First-principles data

formula & symmetry & system & functional & remark & result & lab value \\
\hline
K$_4$ZnAs$_2$ (11-20) & #166 & 14.2 Å thick & PBEsol+D3(BJ) & doubtful: it includes the strain energy of another functional's geometry & surface energy per unit area 0.53 J/m2 & - \\
diantimony triselenide (Sb$_2$Se$_3$) & #62 & neutral selenium-on-antimony antisite (Se$_{\mathrm{Sb}}$) (6-fold site), 40 atoms per supercell & HSEsol & - & computed energy separation between the highest filled and lowest empty states 0.000 eV & - \\
GaAlN2 & P3m1 & neutral Al vacancy, 36-atom cell, from the pure elements & PBE+D3(BJ) & doubtful: it includes the strain energy of another functional's geometry & E$_{form}$ 9.43 eV & - \\
InGaN2 & P3m1 & - & DFT (r2SCAN) & - & V/N 13.5 Å^3/atom & - \\
Sn6Ge3Si5 & P1 & - & r2SCAN+rVV10 & - & density of states N(E) averaged over approximately E$_F$ ± 0.4 eV 0.074 states/eV per atom & - \\
perovskite potassium trifluoromagnesate & #221 & - & PBE+D3(BJ) & doubtful & reciprocal of the direction-averaged inverse hole effective mass 2.519 m_0 & - \\
MoSeTe & #164 & two-dimensional structure, 3-layer slab & RPBE & doubtful & ionization potential (IP) 4.70 eV & - \\
Li$_{15}$Si$_4$ & #220 & - & DFT (PBE) & doubtful & density of states N(E) averaged over approximately E$_F$ ± 0.4 eV 0.246 states/eV per atom & - \\
Nb3Mo4 & C2/m & (100) surface, 10.1 Å film & DFT (PBEsol) & - & density of states N(E) averaged over approximately E$_F$ ± 0.2 eV 1.032 states/eV per atom & - \\
ordered AlIn$_{0.5}$Ga$_{0.5}$O$_3$ (10-10) & #164 & 5.4 Å thick & revPBE & - & electron affinity χ 4.13 eV & - \\
zirconium nitride bromide (ZrNBr) & - & carbon substitutional on nitrogen (C$_{\mathrm{N}}$) in a sheet, on 1 of 8 sublattice sites & DFT (LDA) & - & electron work function 6.61 eV & - \\
TaNbC (11-20) & #156 & 7.8 Å thick & DFT (PBE) & - & density of states N(E) averaged over approximately E$_F$ ± 0.2 eV 0.625 states/eV per atom & - \\
Bi$_3$Fe$_3$S$_8$ & #166 & - & DFT (r2SCAN) & - & magnetic moment per atom 0.93 μ_B/atom & - \\
Mg$_4$CaZnCl$_{12}$ & - & two-dimensional structure & hybrid DFT (HSE06) & doubtful: it includes the strain energy of another functional's geometry & enthalpy of mixing from the two-dimensional end members Mg$_2$CaCl$_6$ and Mg$_2$ZnCl$_6$ of the same structure type 5.057 meV per atom & - \\
ordered SnSe$_{0.5}$S$_{1.5}$ & - & neutral missing sulfur atom (V$_{\mathrm{S}}$) in a sheet, pure-element reservoirs, 36-atom supercell & DFT (PBE) & - & E$_{form}$ 1.38 eV & - \\
Al$_4$P$_3$N & #215 & carbon substitutional on phosphorus (C$_{\mathrm{P}}$), on 1 of 12 sublattice sites & DFT (PBE) & - & cell parameter a 5.156 Å; average bond length at the dopant site (4 nearest neighbors) 1.989 Å; change in average atomic volume -3.334 % & - \\
ordered Ge$_{0.5}$Si$_{0.5}$C & #115 & - & DFT (PBE) & - & cell parameter a 3.183 Å; unit-cell parameter c 4.495 Å & - \\
MgO & Fm-3m & (001) surface, 8.3 Å film & DFT (r2SCAN) & - & surface energy per unit area 1.10 J/m2 & surface energy 1.2 J/m² ((001) face, extrapolated to 0 K, cleavage or contact angle) \\
laitakarite (Bi$_4$Se$_3$) & - & neutral missing selenium atom (V$_{\mathrm{Se}}$) (6-fold site), 28-atom cell, Se-rich growth conditions & PBEsol+D3 & - & E$_{form}$ 2.34 eV & - \\
ordered Cs$_{0.25}$Rb$_{0.25}$K$_{0.5}$NbO$_3$ & #139 & - & MACE-MPA-0 (machine-learned potential) & - & bulk elastic modulus 159 GPa & - \\
boron antimonide (BSb) & #216 & (1 1 0) surface, 3.7 Å thick & PET-MAD-S 1.6 (machine-learned potential) & - & surface energy per unit area 1.12 J/m2 & - \\
titanium(IV) oxide (TiO$_2$) & #62 & (0 1 0) surface, 3.8 Å thick & hybrid DFT (HSE06) & - & computed E$_g$ 5.21 eV & bulk TiO2 (anatase, I41/amd): band gap 3.29 eV \\
Pt2GeSi & P21/m & (010) surface, 7.3 Å film & DFT (LDA) & - & density of states N(E) averaged over approximately E$_F$ ± 0.2 eV 0.389 states/eV per atom & - \\
elemental ruthenium (Ru) & - & (0001) surface, 8.6 Å thick & RPBE & - & surface energy per unit area 2.43 J/m2 & - \\
AsP & #5 & two-dimensional structure, 2-layer slab & r2SCAN+D3(BJ) & - & electron affinity χ 4.13 eV & - \\
MgZnO2 & R-3m & neutral Zn vacancy, 28-atom cell & DFT (r2SCAN) & - & mean outward NN displacement Δr around the defect 0.136 Å; largest atomic shift in the host crystal 0.139 Å & - \\
monoclinic indium orthotantalate & - & - & DFT (r2SCAN) & doubtful: it includes the strain energy of another functional's geometry & heat of formation -2.66 eV per atom & - \\
ordered W$_{0.5}$Mo$_{0.5}$SSe & #156 & nitrogen substitutional on sulfur (N$_{\mathrm{S}}$) (site 1 of 4), on 1 of 12 sublattice sites & PBE+D3(BJ) & - & cell parameter a 3.207 Å; unit-cell parameter c 24.75 Å; average bond length at the dopant site (3 nearest neighbors) 2.001 Å; change in average atomic volume -0.893 % & - \\
WMo2C3 & P-6m2 & V substituting for Mo, 1 in 8 & DFT (r2SCAN) & - & energy of substitution 0.03 eV & - \\
α-disodium disulfide (10-10) & - & 4.4 Å thick & optB88-vdW & - & computed minimum vertical band gap 1.788 eV & - \\
rock-salt indium(II) selenide (1 1 0) & #225 & 8.4 Å thick & DFT (LDA) & doubtful: it includes the strain energy of another functional's geometry & surface energy per unit area 0.45 J/m2 & - \\
WFe$_2$Al (1 1 0) & #225 & 6.2 Å thick & DFT (PBE) & not the ground state & electron work function 4.73 eV & - \\